ordered Sn0.5Si0.5O2 (space group C2), +0.75% uniaxial strain along [010] / PBEsol (remark: doubtful) / orientationally averaged effective hole mass (harmonic average): 6.914 m₀
cesium lead iodide CsPbI3 (space group I4/mcm), +3.6% uniaxial strain along [100] / rSCAN / orientationally averaged effective hole mass (harmonic average): 0.208 m₀
ordered PbS0.2Te0.8 (space group I4/mmm), +1% biaxial strain in the (001) plane / PBEsol / orientationally averaged effective hole mass (harmonic average): 0.118 m₀ / E(ε) − E(0): 2.445 meV per atom / mean in-plane normal stress in the tension-positive convention: 1.217 GPa
SrAl2ZrO6 (space group R32) / PBE (remark: doubtful) / orientationally averaged effective hole mass (harmonic average): 1.986 m₀